DFT results

[HSE06 hybrid DFT] hexagonal HfWRuC in P-6m2, hexagonal: volume = 14 Å³ per atom
[r2SCAN meta-GGA] tetragonal ordered PdNi2Zn0.5Cd2.5 in I4/mmm, tetragonal, 3 GPa: density of states within about 0.4 eV of the Fermi level = 0.385 states/eV per atom
[DFT-LDA] orthorhombic ZrVAs in Fmmm, orthorhombic: density of states within about 0.4 eV of the Fermi level = 0.663 states/eV per atom
[DFT (PBEsol)] cubic Ti6Ga2C in Fm-3m, cubic: density of states within about 0.2 eV of the Fermi level = 1.230 states/eV per atom, spin polarisation near the Fermi level = -23.65 %, shear modulus (Hill average) = 36.56 GPa, Young's modulus (Hill average) = 100.9 GPa, largest spin moment on one atom = 0.176 μB, Poisson's ratio (Hill average) = 0.380